We ran PW91 on PbSi<sub>5</sub>C<sub>2</sub>Ge<sub>4</sub> (No. 6) (remark: doubtful: it includes the strain energy of another functional's geometry) and found that its formation energy is 0.3 eV per atom.

When CsInNb<sub>2</sub>O<sub>7</sub> (No. 123) is calculated with DFT (PBE), the formation energy is -2.1 eV per atom.

We ran rSCAN on MgSnCSe (No. 160) (remark: doubtful: it includes the strain energy of another functional's geometry) and found that its formation energy is 0.3 eV per atom.

We ran PBE+D3(BJ) on PtNiTe2 (R3m) and found that its formation energy is -0.2 eV per atom.

When Ba<sub>4</sub>CdO<sub>5</sub> (No. 139) is calculated with DFT (PBE), the formation energy is -2.1 eV per atom.

We ran DFT (PBE) on Hf<sub>2</sub>ZrC<sub>2</sub>N (No. 156) and found that its formation energy is -1.3 eV per atom.

We ran PW91 on SnSi4C5 (R3m) (remark: doubtful: it includes the strain energy of another functional's geometry) and found that its formation energy is 0.0 eV per atom.

We ran PET-OMat-S (machine-learned potential) on Cu<sub>3</sub>In<sub>4</sub> (No. 139) and found that its formation energy is 0.0 eV per atom.